formula, symmetry, method, result
hexagonal YbHg3, "P63/mmc, No. 194", r2SCAN, plasma frequency 5.34 eV; rms Fermi velocity 6.98 ×10⁵ m/s; resistivity times mean free path 12.7 ×10⁻¹⁶ Ω m²; lowest plasma frequency 5.32 eV; highest plasma frequency 5.35 eV; resistivity times mean free path along best axis 12.1 ×10⁻¹⁶ Ω m²
cubic GaCr4S8, "F-43m, No. 216", r²SCAN+SOC, spin magnetisation 0.53 T